First-principles data

r2SCAN ΔSCF on r2SCAN+rVV10 geometries predicts that a surface Al atom (bonded to 3 O, and to O of the adsorbate; 0.3 Å above the adsorbate-free surface's top heavy atom; one of 3 alike) beside intact adsorbed Ti(OMe)4 on clean α-Al2O3(0001) surface (adsorbed at an areal density of 0.73/nm²) (remark: its lab check passed, but had no case like this) has a core-level Al 2p3/2 binding-energy shift (relative to the substrate's own line) of -0.14 eV, an initial-state part of the Al 2p3/2 shift (relative to the substrate's own line) of -0.42 eV and a final-state (screening) part of the Al 2p3/2 shift (relative to the substrate's own line) of 0.28 eV.
HSE06 ΔSCF on r2SCAN+rVV10 geometries gives an Al atom (bonded to 3 Cl, and to 2 F of the surface) of intact adsorbed AlCl3 on F-covered AlN(0001) (3 F per 4 topmost Al) (adsorbed at an areal density of 1.00/nm²) (remark: not checked against measurements; the slab has an unscreened polarization field; partly dissociated, with a bond stretched by over 18%; at best metastable, as a reacted form is lower; a bond of the surface opens) a core-level Al 2p3/2 binding-energy shift (relative to Al bonded to 3 Cl in gaseous AlCl3) of -0.15 eV.